a regular Si-Si bond with added 2 H near the interface of SiO2 on Si(001) (0.2 angstroms inside the SiO2 (amorphous) from interface 2) was studied in TASK (remark: one site in one model; one charge is only metastable; the passivant doesn't stay bonded at the defect; the defect moves or rebonds away from this site; the same calculation in HSE06 missed its lab check), where its +2/+1 CTL with respect to the VBM of Si equals -0.38 eV and its +1/0 CTL with respect to the VBM of Si equals -2.14 eV.
Within transition-state theory on optB88-vdW//r2SCAN+rVV10, the reaction C4H4N* + H2O → pyrrole + OH* at a full inhibitor layer of pyrrole (bound by pyrrole → C4H4N* + ½ H2; 4.0 per nm²) on clean (111) surface of copper (supercell area 1.48 nm², p_gas = 10 Pa) (remark: r2SCAN+rVV10 missed its lab check on layers' densities and losses; includes a rearrangement of the surface) is found to have an Arrhenius activation energy Ea with the adsorbed state as initial state, T = 250 °C of 0.13 eV and a base-10 logarithm of the unimolecular rate constant from the adsorbed state in s⁻¹ at 250 °C of 11.9.
Within GGA-PBEsol, a rutile TiO2 supercell (12 formula units) containing 1 oxygen vacancy and 2 Gd substituting for Ti (minimum-energy configuration among those tried, relaxed to σ = 0, SG P1, ideal rutile axes a ≤ b, one domain, 0 K, constant strain) (remark: the same calculation in r2SCAN+rVV10 missed its lab check; the rutile cell is partly reconstructed; the rutile cell can't hold a distortion that may lower it; the cell is polar, so this may be a frozen ferroelectric's response; undoped rutile TiO2 comes out much too soft) is found to have a static relative permittivity εr (lowest principal value) of 18.9, a middle eigenvalue of the static dielectric tensor of 48.8 and a maximum static dielectric eigenvalue ε_max of 69.6.
SiH4 adsorbed on Ir(111) precovered with 7.8 Si per nm² (1.03 nm² cell) was studied in RPBE//rev-vdW-DF2 (remark: the same calculation in rev-vdW-DF2 missed its lab check on clean surfaces), where its binding energy to the surface (negative if bound) equals 0.14 eV.
Within HSE, tetragonal (P42/nmc) HfO2 with Al on 6.25% of the cation sites, Sc on 6.25% of the cation sites and compensating vacancies on 3.12% of the O sites (stress-free, one quasi-random Hf28Al2Sc2O62 cell) (remark: not checked against measurements; the tetragonal cell is distorted, and is tetragonal only on average) is found to have a calculated E_gap (counting any defect levels) of 6.01 eV.
Interstitial boron diffusion in AlRu [Pm-3m, cubic] was studied in PBEsol on rescaled r2SCAN geometries (remark: not checked against measurements), where its activation barrier for 3D migration neglecting zero-point vibrational energy equals 1.38 eV and its 3D diffusion barrier with r2SCAN zero-point correction equals 1.33 eV.
Within HSE, As on Zn's site in wurtzite ZnO [P63mc] (charge +2, spin 1/2, about C3v symmetry, nucleus: As with 4 O at 1.79 to 1.86 Å, part of the defect and with the most spin) (remark: this charge is never the stable one) is found to have an arsenic-75 quadrupolar coupling constant CQ of -20.5 MHz, an asymmetry parameter η of 0.00, a local spin population from Voronoi analysis of 0.218 electrons, a net s-electron spin within the atom's projector augmented-wave sphere of 0.191 electrons and a p-orbital spin population in the atom's PAW sphere of -0.016 electrons.
Within PBEsol (partly with r2SCAN force constants) + T-matrix and Boltzmann transport, the Rh_C defect in cubic diamond (C) (defects of charge +1 at 1 × 10²⁰ cm⁻³, no scattering by free electrons or holes) (remark: the same calculation in r2SCAN missed its lab check on dopants that give free carriers; from a small supercell, whose images affect the defect strongly) is found to have a lattice thermal conductivity at 300 K with defect scattering from the mass difference only of 546 W/(m·K) and a phonon thermal conductivity at 300 K with defect-induced force-constant changes but no mass difference of 985 W/(m·K).
PdSc2 [Fd-3m, cubic] (structure optimized with r2SCAN) was studied in r²SCAN (remark: it has a gap, or nearly one, in some functional, so may be no metal), where its ρ₀λ product (constant mean free path approximation) equals 63.2 ×10⁻¹⁶ Ω m².
(Mg, Nb) co-doped layered hexagonal GaN with 33.3% Mg and 16.7% Nb on the cation sites, layers held flat (no applied stress, one SQS realization with cell contents Ga24Mg16Nb8N48) was studied in HSE06 on r2SCAN+rVV10 geometries (remark: this method missed its lab check), where its calculated E_gap (counting any defect levels) equals 2.17 eV.
Within CCSD(T)//ωB97X-D3(BJ), the gas-phase ion-pair formation e⁻ + SbHMe → SbH⁻ + CH3⁺ + e⁻ (remark: not checked against measurements) is found to have a 0 K thermochemical threshold energy of 10.72 eV.
Within DD-PBE0 on HSE06 geometries, a H_i-Vac_O pair in hexagonal La2O3 [P-3m1, trigonal] (charge -2, spin 3/2, on the O site with 4 La at a mean 2.39 Å, about C3v symmetry, nucleus: H with 4 La at 2.33 to 2.44 Å, part of the defect, 3.63 Å from the atom with the most spin) (remark: the ground state is unsure) is found to have an isotropic ¹H HFCC a_iso of -6.11 MHz, a ¹H anisotropic hyperfine constant b (A∥ = a + 2b) of 1.85 MHz and a local spin population from Voronoi analysis of 0.319 electrons.